DFT results

Within r²SCAN with HSE06 band edges, the Au_Al defect in YAG (yttrium aluminum garnet) (Ia-3d) (on the 24d site with 4 O neighbours at a mean 1.77 Å) is found to have a zero-phonon line (ZPL) for electron capture at q = 0 of 3.29 eV, a Franck–Condon relaxation energy on electron trapping by the 0 charge state of 1.67 eV, a mean phonon energy ħω for electron capture at q = 0 of 59 meV, a lower bound on the electron–phonon coupling strength (Huang–Rhys S) for electron capture at defect charge 0 of 28.5, a classical electron capture barrier ΔE_b (initial charge 0) of 0.39 eV and a full width at half maximum of the emission band at room temperature for electron capture at charge 0 of 0.82 eV.
Within HISS + one-dimensional multiphonon theory with HSE06 coupling, C on O's site in α-Al2O3 (R-3c) (net spin 0 μB at charge +2 and 1 μB at charge +1) (remark: it has rearranged away from the named sites; a lower electronic state was found; one charge is never the lowest (negative U); the carrier changes its orbital on the way; depends on where the coupling is taken; such values missed their lab check badly, and real capture can be far faster) is found to have a hole capture cross section by direct multiphonon emission at room temperature for the defect in charge state +1 of 3.9e-22 cm².